DFT results

Compound  Case  Theory  Remark  Charge state stable throughout the band gap of In0.5Ga0.5As [e]
F-decorated dangling bond on an As atom bonded to two Ga and one In near the interface between Al2O3 and the In0.5Ga0.5As(110) substrate  0.6 Å into the In0.5Ga0.5As from interface 1, the upper (110) face of In0.5Ga0.5As against Al2O3  DFT-r2SCAN  one site in one model; shallow levels aren't counted; a lower structure may be missing; the passivant doesn't stay bonded at the defect; the defect moves or rebonds away from this site  -2